{"compound": "TiMgSnTe4", "space_group": "R3m, #160", "method": "rVV10", "volume [Å^3/atom]": 30.5}
{"compound": "ordered CdSe0.1S0.1Te0.8", "space_group": "Pm, #6", "method": "PBE+D4", "E_f [eV atom⁻¹]": -0.40}
{"compound": "KAlGeO4", "space_group": "P31c", "system": "Si substituting for Al, 25% Si", "method": "PBEsol+D3(BJ)", "remark": "doubtful: the moment doesn't fit the electron count, so bands are partly filled on this k-mesh", "net magnetic moment of the simulation cell (spin only) [μ_B]": 0.875, "maximum local spin moment [μ_B]": 0.164}
{"compound": "ordered Sn0.5Ge0.5O2", "space_group": "I4_1md, #109", "method": "MS2", "remark": "doubtful: it includes the strain energy of another functional's geometry", "E_f [eV atom⁻¹]": -1.71}